Computed values

r2SCAN+rVV10 gives a single sulfur atom on the (100) face of platinum a shortest adatom–Pt bond length at the global-minimum site of 2.35 Å, a vertical distance above the outermost atom of the clean surface, at the minimum-energy site of 1.32 Å, a QTAIM (Bader) charge at the minimum-energy site of -0.14 e and an absolute Hirshfeld spin moment of the adatom at its most stable site of 0.00 μ_B.